RhNbO4 in P2/c by v2-sregTM -> calculated band gap 0.63 eV
CrRh in P4/mmm by v2-sregTM -> calculated band gap 0.00 eV